Simulation summary

At the r2SCAN+rVV10 level, a free-standing (100) film of 10 cation layers cut from tetragonal (P42/nmc) HfO2 (indexed on a 3.6 × 3.6 × 5.2 Å cell, bare) (remark: the same calculation in HSE06 missed its lab check; it may have no barrier to the lower form; only metastable; the k-mesh can miss a band edge) shows an ionisation energy (from the bulk band edge, mean of both faces) of 7.20 eV.